{"compound": "a-HfO2 slab with 6.7 surface OH per nm²", "system": "reaction O-H* + HfCp2Me2 → O-Hf(C5H5)2Me* + CH4 (HfCp2Me2 = bis(cyclopentadienyl)dimethylhafnium) at a full inhibitor layer of acetylacetone (enol) (bound by Hacac + OH* → C5H7O2* + H2O; 3.3 per nm²), less one molecule per cell,, 1.19 nm² cell, gas at 10 Pa", "method": "transition-state theory on rev-vdW-DF2//r2SCAN+rVV10", "remark": "not checked against measurements; a higher saddle may lie on the way; a spectator ligand has slipped on or left its metal; an unconfirmed saddle; one patch of a glass that a learned potential made; with estimated vibrations", "log10 of the rate constant from the adsorbed state in s⁻¹ at 250 °C": -14.1}
{"compound": "bare m-ZrO2(-111) surface", "system": "ordered monolayer of the thiol C6H6S (R-SH → RS* + H*, R = phenyl, H* on a surface anion), 2.25 molecules per nm², 1 per cell", "method": "r2SCAN+rVV10 on rev-vdW-DF2 geometries", "remark": "this kind of calculation missed its lab check; such changes were mostly too negative", "WF shift vs. uncoated substrate (flat-band vacuum-level step) [eV]": -0.47}
{"compound": "cyclo[C(CH3)CH2CH2CH2CH2CH2] adsorbed on Mo(110)", "method": "RPBE//rev-vdW-DF2", "remark": "the same calculation in rev-vdW-DF2 missed its lab check", "E_f (vs. CH4(g), H2(g)) [eV]": 6.79}
{"compound": "CH2NH* → CH2N* + H* step on the Si-terminated RhSi(011) slab (MnP prototype, axes b < a < c)", "method": "RPBE//rev-vdW-DF2", "remark": "not checked against measurements", "energy change of the surface reaction, each species adsorbed on its own [eV]": 0.14}
{"compound": "amorphous gallium zinc oxide with an atomic Ga:Zn ratio of 1:1", "system": "Ga atom (neighbours O at 1.85, 1.91 and 1.92 Å; nearest metal Ga at 2.91 Å; 1.83 Å from the defect) with the most spin in its sphere at an O vacancy (charge +1; the missing O was bonded to 1 Ga and 3 Zn; nearest metals Ga at 1.8 Å, Zn at 2.1 Å, Zn at 2.7 Å, Ga at 2.8 Å and Zn at 3.1 Å)", "method": "HSE06 on r2SCAN geometries", "remark": "a learned potential made the glass; this form is never the stable one in HSE06", "s-projected atomic spin population (PAW sphere) [electrons]": 0.154, "p spin population ρp inside the atom's PAW sphere [electrons]": 0.127, "d spin density integrated over the atom's PAW sphere [electrons]": 0.008}
{"compound": "amorphous indium gallium zinc oxide with an atomic ratio of In:Ga:Zn = 1:2:1", "system": "O atom (bonded to 1 In and 3 Zn; 3.11 Å from the defect) at interstitial H (charge -1; as H on metal; nearest metals Zn at 1.7 Å, In at 2.0 Å, In at 2.6 Å, Zn at 3.0 Å and Ga at 3.1 Å)", "method": "r2SCAN", "remark": "not checked against measurements; a learned potential made the glass; usually not the lowest form at this charge; without the cell's charged background, about 0.2 eV higher per unit of positive charge; with the core hole its sign may differ", "initial-state contribution to the O 1s binding energy shift from the average over O atoms in the defect-free film [eV]": 0.15, "ΔEB(O 1s, initial state) with respect to the same site in the defect-free cell [eV]": 0.07}
{"compound": "H12Si108 model of a-Si:H with 10% H", "system": "one NH3 molecule, at one cell's bottleneck, in a ring of 10 Si atoms, centred 1.32 Å from the nearest atom of the undisturbed glass, closest contact H to H 1.62 Å", "method": "r2SCAN+rVV10", "remark": "a learned potential made the glass; for the intact gas, which may also react with the glass; a lower path may be missing", "hopping distance for the barrier crossing [Å]": 2.4, "largest net host-atom displacement for the hop across the barrier [Å]": 2.2, "hopping barrier for that one jump from its shallower minimum, using coarser settings [eV]": 0.56, "single-jump Ea from the more stable side (coarser settings) [eV]": 1.27}
{"compound": "alpha-quartz silicon dioxide", "system": "arsenic-for-silicon substitution paired with the hydrogen interstitial, net spin 1 μB at charge -1 and 0 μB at charge -2, in a metastable form at charge -2", "method": "DD-r2SCAN", "remark": "it has rearranged away from the named sites; one charge is never the lowest (negative U); the pair isn't bound at some charges; such barriers missed their lab check, and real ones can be far lower", "Eb,n (classical, CC diagram, q = -1 before capture) [eV]": 0.02, "Marcus barrier for conduction-band electron capture by the -1 charge state [eV]": 0.01}